Computed values

formula; space group; system; functional; remark; result; experimental value
Mn4SeTe3; P4mm; on the lattice of Fe4SeTe3; vdW-DF-cx; -; "density of electronic states g(E) within roughly 0.2 eV on either side of the Fermi level 0.817 states/eV per atom; spin polarization ratio near the Fermi energy 66.57 %; maximum local spin moment 1.659 μB"; -
Ca2TiMoO6; Fm-3m; -; LDA; -; density of electronic states g(E) within roughly 0.2 eV on either side of the Fermi level 0.323 states/eV per atom; -
FeNi3B4; Cm; +2.25% shear strain between [010] and [001]; PBEsol; -; "density of electronic states g(E) within roughly 0.2 eV on either side of the Fermi level 0.389 states/eV per atom; spin polarization ratio near the Fermi energy 19.15 %; maximum local spin moment 0.429 μB; E_strain 1.963 meV atom⁻¹; τ 3.574 GPa"; -
Mn2Ir4HgGe; R-3m; -; LDA; -; "density of electronic states g(E) within roughly 0.2 eV on either side of the Fermi level 0.629 states/eV per atom; spin polarization ratio near the Fermi energy 84.11 %; maximum local spin moment 3.307 μB"; -
Nb5CN4; P-6m2; at 12 GPa; MS2; -; density of electronic states g(E) within roughly 0.2 eV on either side of the Fermi level 0.271 states/eV per atom; -
Lu2In3Ga3; Pmm2; -; LDA; doubtful; density of electronic states g(E) within roughly 0.2 eV on either side of the Fermi level 0.385 states/eV per atom; -
Na4CdTl3; P-4m2; -; r²SCAN+D3(BJ); -; density of electronic states g(E) within roughly 0.2 eV on either side of the Fermi level 0.239 states/eV per atom; -
WSi; Cmmm; -; LAK; -; density of electronic states g(E) within roughly 0.2 eV on either side of the Fermi level 0.506 states/eV per atom; -
W3Mo3B2P2; Amm2; +2% biaxial strain in the (001) plane, other dimensions held; PBEsol; -; "density of electronic states g(E) within roughly 0.2 eV on either side of the Fermi level 0.566 states/eV per atom; E_strain 18.14 meV atom⁻¹; mean in-plane normal stress in the tension-positive convention 11.00 GPa"; -
TaWO4; Cmmm; -; LDA; doubtful; density of electronic states g(E) within roughly 0.2 eV on either side of the Fermi level 0.425 states/eV per atom; -
FeNi3Si2; P-3m1; at 6 GPa; PBE; -; "density of electronic states g(E) within roughly 0.2 eV on either side of the Fermi level 0.558 states/eV per atom; spin polarization ratio near the Fermi energy -9.81 %; maximum local spin moment 0.847 μB"; -
Ba2SbI; P4/mmm; -; revPBE+D3(BJ); -; density of electronic states g(E) within roughly 0.2 eV on either side of the Fermi level 0.109 states/eV per atom; -
RuRh; C2; +1% biaxial strain in the (010) plane, other dimensions held; r²SCAN; -; "density of electronic states g(E) within roughly 0.2 eV on either side of the Fermi level 0.967 states/eV per atom; E_strain 5.890 meV atom⁻¹; mean in-plane normal stress in the tension-positive convention 7.139 GPa"; -
CaYPS; P4/mmm; -; WC; -; density of electronic states g(E) within roughly 0.2 eV on either side of the Fermi level 0.035 states/eV per atom; -
TiCo; P-6m2; -; r²SCAN; -; "density of electronic states g(E) within roughly 0.2 eV on either side of the Fermi level 1.285 states/eV per atom; Fermi velocity averaged over the Fermi surface 2.342 10⁵ m/s"; -
selenium (Se); R-3m; at 1 GPa; LDA; -; "density of electronic states g(E) within roughly 0.2 eV on either side of the Fermi level 0.471 states/eV per atom; Fermi velocity averaged over the Fermi surface 16.58 10⁵ m/s"; -
Li2VTe2; P-4m2; on the lattice of Li2VSe2; PBE; -; "density of electronic states g(E) within roughly 0.2 eV on either side of the Fermi level 0.494 states/eV per atom; spin polarization ratio near the Fermi energy 95.09 %; maximum local spin moment 2.478 μB"; -
CoNiSi4; P4/mmm; -3% biaxial strain in the (001) plane; PBE; -; density of electronic states g(E) within roughly 0.2 eV on either side of the Fermi level 0.181 states/eV per atom; -
Nb3Mo3CuAl; Pmm2; -; PW91; -; density of electronic states g(E) within roughly 0.2 eV on either side of the Fermi level 1.058 states/eV per atom; -
Lu2ScNb; Pmm2; on the lattice of Y2ScNb; LAK; -; "density of electronic states g(E) within roughly 0.2 eV on either side of the Fermi level 0.979 states/eV per atom; Fermi velocity averaged over the Fermi surface 2.398 10⁵ m/s"; -
Pb2FeNbO6; P4/mmm; +1.5% shear strain between [001] and [100]; PBEsol; -; "density of electronic states g(E) within roughly 0.2 eV on either side of the Fermi level 0.321 states/eV per atom; spin polarization ratio near the Fermi energy -48.96 %; maximum local spin moment 2.924 μB; E_strain 0.688 meV atom⁻¹; τ 1.190 GPa"; unstrained PbFe0.5Nb0.5O3 (alloy, rhombohedral perovskite, R3): ordered moment 2.55 μB (polycrystal, for Fe, 4.2 K, neutron diffraction)
A15 Nb3Pt; Pm-3n; +1% biaxial strain in the (001) plane; r²SCAN; -; "density of electronic states g(E) within roughly 0.2 eV on either side of the Fermi level 1.212 states/eV per atom; E_strain 4.446 meV atom⁻¹; mean in-plane normal stress in the tension-positive convention 4.350 GPa"; -
MoReS2Se2; -; sheet; revPBE; -; density of electronic states g(E) within roughly 0.2 eV on either side of the Fermi level 0.520 states/eV per atom; -
Ti3AlB; Pm-3m; -; PBE; -; density of electronic states g(E) within roughly 0.2 eV on either side of the Fermi level 0.615 states/eV per atom; -
MnFe5; P-3m1; -0.75% biaxial strain in the (0001) plane; PBEsol; -; "density of electronic states g(E) within roughly 0.2 eV on either side of the Fermi level 1.069 states/eV per atom; spin polarization ratio near the Fermi energy 45.10 %; maximum local spin moment 2.085 μB; mean in-plane normal stress in the tension-positive convention -3.726 GPa"; -
MnVPAs; P3m1; -; WC; -; "density of electronic states g(E) within roughly 0.2 eV on either side of the Fermi level 0.709 states/eV per atom; Fermi velocity averaged over the Fermi surface 2.271 10⁵ m/s; spin polarization ratio near the Fermi energy -2.19 %; maximum local spin moment 1.791 μB"; -
VSnS4; C2/m; -; PBE; -; "density of electronic states g(E) within roughly 0.2 eV on either side of the Fermi level 0.491 states/eV per atom; spin polarization ratio near the Fermi energy 65.14 %; maximum local spin moment 1.155 μB"; -
zirconium disilicide (ZrSi2); Cmcm; -; LDA; -; density of electronic states g(E) within roughly 0.2 eV on either side of the Fermi level 0.211 states/eV per atom; -
BaTiAu4Al4; P4mm; -; PBE; -; "density of electronic states g(E) within roughly 0.2 eV on either side of the Fermi level 0.591 states/eV per atom; spin polarization ratio near the Fermi energy 11.24 %; maximum local spin moment 0.744 μB"; -
Ir3Pd; Pm-3m; -; PBEsol; -; "density of electronic states g(E) within roughly 0.2 eV on either side of the Fermi level 1.577 states/eV per atom; Fermi velocity averaged over the Fermi surface 3.708 10⁵ m/s; arithmetic mean of the Voigt and Reuss shear moduli 160.5 GPa; Hill-averaged Young's modulus 415.6 GPa; c11 502.7 GPa; c12 254.5 GPa"; -
AgCuAu; I4mm; at 16 GPa; LDA; -; "density of electronic states g(E) within roughly 0.2 eV on either side of the Fermi level 0.252 states/eV per atom; Fermi velocity averaged over the Fermi surface 11.12 10⁵ m/s"; -
MgLa2Ge2; P4/mbm; on the lattice of MgY2Ge2; BLYP; -; density of electronic states g(E) within roughly 0.2 eV on either side of the Fermi level 0.363 states/eV per atom; -